Simulation summary

Cu3K2Ge5O14 (No. 2), In(Ge) (site 3 of 3), 1 out of 5
functional: r²SCAN+rVV10
remark: doubtful: the moment doesn't fit the electron count, so bands are partly filled on this k-mesh
net μ_spin per cell: 2.833 μ_B
maximum local spin moment: 0.839 μ_B